Calculated properties

[PBEsol on HSE06 geometries] diamond-cubic Ge, Va(Ge)–Sb(Ge) pair, at the measured lattice, charge -2, spin 1/2, about Cs symmetry, nucleus: Ge with 4 Ge at 2.46 to 2.53 Å, 2.53 Å from the atom with the most spin, mean of 2 alike (remark: probably depends on the cell's size): net spin within the atom's Voronoi cell = 0.048 electrons
[PBEsol on HSE06 geometries] baddeleyite (ZrO2), W(Zr) center, charge 0, spin 1, about C1 symmetry, nucleus: Zr with 7 O at 2.06 to 2.26 Å, 3.45 Å from the atom with the most spin: net spin within the atom's Voronoi cell = 0.013 electrons